Simulation summary

Calculations on gaseous Ru(tBu-dad) (name: (1,4-di-tert-butyl-1,4-diazabutadiene)ruthenium) with G0W0@ωB97X-D3(BJ)//ωB97X-D3(BJ) (remark: not checked against measurements; a ground state's spin is unsure) yield a vertical ionization energy from occupied level 25 (counted from the HOMO, degenerate levels as one) of 15.5 eV, a vertical ionization energy from occupied level 26 (counted from the HOMO, degenerate levels as one) of 16.4 eV, a vertical ionization energy from occupied level 27 (counted from the HOMO, degenerate levels as one) of 16.7 eV, a vertical ionization energy from occupied level 28 (counted from the HOMO, degenerate levels as one) of 18.0 eV, a vertical ionization energy from occupied level 29 (counted from the HOMO, degenerate levels as one) of 18.8 eV and a vertical ionization energy from occupied level 30 (counted from the HOMO, degenerate levels as one) of 21.3 eV.
With G0W0@ωB97X-D3(BJ)//ωB97X-D3(BJ), we obtain for gaseous CoCp(CO)(NMe3) (name: carbonyl(cyclopentadienyl)(trimethylamine)cobalt) (remark: not checked against measurements; a ground state's spin is unsure) a vertical ionization energy from occupied level 25 (counted from the HOMO, degenerate levels as one) of 16.7 eV, a vertical ionization energy from occupied level 26 (counted from the HOMO, degenerate levels as one) of 17.0 eV, a vertical ionization energy from occupied level 27 (counted from the HOMO, degenerate levels as one) of 17.3 eV, a vertical ionization energy from occupied level 28 (counted from the HOMO, degenerate levels as one) of 18.2 eV, a vertical ionization energy from occupied level 29 (counted from the HOMO, degenerate levels as one) of 20.4 eV and a vertical ionization energy from occupied level 30 (counted from the HOMO, degenerate levels as one) of 21.7 eV.